First-principles data

One He atom in hydrogenated amorphous carbon (a-C:H) with 36% H (modelled as C96H54) was studied in r2SCAN+rVV10 (remark: not checked against measurements; the glass is a bond-switching model), where its barrier to permeation (highest point of the easiest path through the glass, relative to the free gas, median over 5 cells) equals 0.47 eV, its barrier to permeation with zero-point energy (highest point of the easiest path through the glass, relative to the free gas, median over 5 cells) equals 0.52 eV, its barrier to diffusion (highest point of the easiest path through the glass, relative to the lowest site, median over 5 cells) equals 0.50 eV and its barrier to diffusion with zero-point energy (highest point of the easiest path through the glass, relative to the lowest site, median over 5 cells) equals 0.53 eV. One CO2 molecule in SiCO glass without hydrogen (carbon content 9 at.%, represented by Si42C10O64) (migration bottleneck of one amorphous cell, 10 Si, 1 C and 9 O in the ring, nearest atom of the unperturbed glass 2.43 Å from the centre, shortest contact C···O = 2.52 Å) was studied in r2SCAN+rVV10 (remark: not checked against measurements; the glass is a bond-switching model; for the intact gas, which may also react with the glass), where its barrier to permeation (highest point of the easiest path through the glass, relative to the free gas) equals 0.35 eV, its barrier to diffusion (highest point of the easiest path through the glass, relative to the lowest site) equals 0.87 eV and its zero-point correction to the barrier to permeation equals 0.04 eV. Within rev-vdW-DF2 on r2SCAN+rVV10 geometries, one NH3 molecule in a-SiOCN containing 11 at.% H (Si40O40N18C10H14 cell) (bottleneck of one simulation box, ring composition Si10C4O6, nearest atom of the unperturbed glass 1.13 Å from the center, minimum guest–host separation r(H···H) = 1.95 Å) (remark: not checked against measurements; the glass is a bond-switching model) is found to have a barrier to permeation (highest point of the easiest path through the glass, relative to the free gas) of 0.62 eV and a barrier to diffusion (highest point of the easiest path through the glass, relative to the lowest site) of 1.25 eV. One H2O molecule in amorphous Si4O5N2 (at one cell's bottleneck, in a ring of 8 Si, 4 N and 4 O atoms, centred 1.59 Å from the nearest atom of the undisturbed glass, closest contact H to O 1.38 Å) was studied in r2SCAN on r2SCAN+rVV10 geometries (remark: not checked against measurements; a learned potential made the glass; for the intact gas, which may also react with the glass), where its barrier to permeation (highest point of the easiest path through the glass, relative to the free gas) equals 1.10 eV and its barrier to diffusion (highest point of the easiest path through the glass, relative to the lowest site) equals 1.68 eV. Within PBE0-D3(BJ) on r2SCAN+rVV10 geometries, one triplet O2 molecule in organosilicate glass (SiCOH) with CH3/Si = 1 (Si22C22O33H66 model) (one amorphous cell, at the diffusion path's bottleneck, nearest atom 1.19 Å from its center in the gas-free matrix, minimum penetrant–matrix distance O–H 2.53 Å) (remark: not checked against measurements; the glass is a bond-switching model; the search can miss sites where the gas takes an electron or reacts; what the saddle joins is unconfirmed; one of the path's saddles is unconfirmed, so the barrier may be too low; the top is approximate, as no saddle converged) is found to have a barrier to permeation (highest point of the easiest path through the glass, relative to the free gas) of 0.17 eV and a barrier to diffusion (highest point of the easiest path through the glass, relative to the lowest site) of 0.32 eV. Within r2SCAN on r2SCAN+rVV10 geometries, one Ne atom in hydrogenated amorphous silicon nitride (a-SiN:H, 20 at.% H, Si44N62H26 supercell) (remark: not checked against measurements; the glass is a bond-switching model; in some cells the barrier is only a lower bound for its path, or the top is approximate, as no saddle converged) is found to have a barrier to permeation (highest point of the easiest path through the glass, relative to the free gas, median over 5 cells) of 1.27 eV and a barrier to diffusion (highest point of the easiest path through the glass, relative to the lowest site, median over 5 cells) of 1.15 eV. One Ar atom in SiO2 (amorphous) (in the ring of 8 Si and 8 O forming one cell's limiting constriction, whose centre lies 2.03 Å from the nearest atom of the undistorted network, shortest contact 2.62 Å for Ar···O) was studied in r2SCAN on r2SCAN+rVV10 geometries (remark: not checked against measurements; a learned potential made the glass), where its barrier to permeation (highest point of the easiest path through the glass, relative to the free gas) equals 1.38 eV and its barrier to diffusion (highest point of the easiest path through the glass, relative to the lowest site) equals 1.48 eV. One Ar atom in amorphous SiO2 with one OH group to six Si (modelled as Si36O75H6) (at one cell's bottleneck, centred 0.73 Å from the nearest atom of the undisturbed glass, closest contact Ar to H 2.52 Å) was studied in r2SCAN+rVV10 (remark: not checked against measurements; the glass is a bond-switching model), where its barrier to permeation (highest point of the easiest path through the glass, relative to the free gas) equals 0.91 eV, its barrier to diffusion (highest point of the easiest path through the glass, relative to the lowest site) equals 1.15 eV and its zero-point correction to the barrier to permeation equals 0.02 eV. One CH4 molecule in amorphous Si46N32C26H28 (SiCN:H, [H] = 21 at.%) was studied in r2SCAN on r2SCAN+rVV10 geometries (remark: not checked against measurements; the glass is a bond-switching model; for the intact gas, which may also react with the glass), where its barrier to permeation (highest point of the easiest path through the glass, relative to the free gas, median over 5 cells) equals 3.21 eV. One Ar atom in Al3O3N (amorphous) (in the ring of 6 Al, 1 N and 5 O forming one cell's limiting constriction, whose centre lies 1.33 Å from the nearest atom of the undistorted network, shortest contact 2.58 Å for Ar···O) was studied in r2SCAN+rVV10 (remark: not checked against measurements; a learned potential made the glass; bonds of the glass change; a lower path may be missing), where its barrier to permeation (highest point of the easiest path through the glass, relative to the free gas) equals 5.93 eV, its barrier to diffusion (highest point of the easiest path through the glass, relative to the lowest site) equals 3.67 eV and its zero-point correction to the barrier to permeation equals 0.03 eV. Within r2SCAN on r2SCAN+rVV10 geometries, one HF molecule in a-BN (sp²) (in the ring of 9 B and 9 N forming one cell's limiting constriction, whose centre lies 2.15 Å from the nearest atom of the undistorted network, shortest contact 1.45 Å for H···N) (remark: not checked against measurements; the glass is a bond-switching model; for the intact gas, which may also react with the glass) is found to have a barrier to permeation (highest point of the easiest path through the glass, relative to the free gas) of 0.24 eV and a barrier to diffusion (highest point of the easiest path through the glass, relative to the lowest site) of 0.70 eV. One He atom in methylated silica glass (SiCOH) with three Si atoms per methyl group (simulation cell Si30C10O55H30) (one amorphous cell, at the diffusion path's bottleneck, nearest atom 2.08 Å from its center in the gas-free matrix, minimum penetrant–matrix distance He–H 2.19 Å) was studied in rev-vdW-DF2 on r2SCAN+rVV10 geometries (remark: not checked against measurements; the glass is a bond-switching model), where its barrier to permeation (highest point of the easiest path through the glass, relative to the free gas) equals 0.03 eV and its barrier to diffusion (highest point of the easiest path through the glass, relative to the lowest site) equals 0.08 eV. One CO molecule in borophosphosilicate glass with three B and two P to 14 Si (modelled as Si28B6P4O75) (at one cell's bottleneck, in a ring of 5 Si, 1 B, 1 P and 7 O atoms, centred 2.26 Å from the nearest atom of the undisturbed glass, closest contact C to B 2.58 Å) was studied in r2SCAN on r2SCAN+rVV10 geometries (remark: not checked against measurements; the glass is a bond-switching model), where its barrier to permeation (highest point of the easiest path through the glass, relative to the free gas) equals 0.88 eV and its barrier to diffusion (highest point of the easiest path through the glass, relative to the lowest site) equals 0.92 eV. Within r2SCAN+rVV10, one CO molecule in hydrogenated amorphous silicon-carbon alloy (a-SiC:H) with 42 at.% H (model composition Si40C44H60) (in the ring of 10 Si and 10 C atoms forming one cell's bottleneck, centred 1.61 Å from the nearest atom of the undisturbed network, closest approach 1.85 Å (C to H)) (remark: not checked against measurements; the glass is a bond-switching model; for the intact gas, which may also react with the glass) is found to have a barrier to permeation (highest point of the easiest path through the glass, relative to the free gas) of 1.73 eV, a barrier to diffusion (highest point of the easiest path through the glass, relative to the lowest site) of 2.09 eV and a zero-point correction to the barrier to permeation of 0.05 eV. Within r2SCAN on r2SCAN+rVV10 geometries, one He atom in HfAl2O5 (amorphous) (in the ring of 2 Al, 2 Hf and 4 O forming one cell's limiting constriction, whose centre lies 1.59 Å from the nearest atom of the undistorted network, shortest contact 1.99 Å for He···O) (remark: not checked against measurements; a learned potential made the glass) is found to have a barrier to permeation (highest point of the easiest path through the glass, relative to the free gas) of 1.74 eV and a barrier to diffusion (highest point of the easiest path through the glass, relative to the lowest site) of 1.41 eV. One Ar atom in GeS2 (amorphous) (one amorphous cell, at the diffusion path's bottleneck, nearest atom 2.34 Å from its center in the gas-free matrix, minimum penetrant–matrix distance Ar–S 3.11 Å) was studied in r2SCAN on r2SCAN+rVV10 geometries (remark: not checked against measurements; a learned potential made the glass; what the saddle joins is unconfirmed; the barrier is only a lower bound for its path), where its barrier to permeation (highest point of the easiest path through the glass, relative to the free gas) equals 0.82 eV and its barrier to diffusion (highest point of the easiest path through the glass, relative to the lowest site) equals 0.82 eV.